First-principles data

With PET-OMat-S+D3(BJ) (machine-learned potential), we obtain for perovskite lutetium chromite (at 6 GPa) (remark: not the ground state; without LO-TO splitting) a maximum zone-center phonon frequency (no LO-TO splitting) of 701 cm^-1.
With B3LYP, we obtain for LiI [Fm-3m] (at 3 GPa) a computed minimum direct energy gap of 6.315 eV. As measured, LiI (rock salt, Fm-3m) at ambient pressure has a band gap of 6.1 eV (mostly low-temperature values).
Calculations on rhombohedral BiLi2NbO6 [R-3, No. 148] with SevenNet-l3i5 (machine-learned potential) (remark: without LO-TO splitting) yield a maximum zone-center phonon frequency (no LO-TO splitting) of 724 cm^-1.
Calculations on GeSi9 [R3m] (+1.5% biaxial strain in the (0001) plane) with SevenNet-0 (machine-learned potential) yield a V/N of 21.1 Å^3/atom.